Within AM05, Pd₉AlIn₂ in Immm (remark: doubtful: it includes the strain energy of another functional's geometry) is found to have an enthalpy of mixing ΔH_mix from the I4/mmm end members Pd₃In and Pd₃Al of 1.605 meV per atom.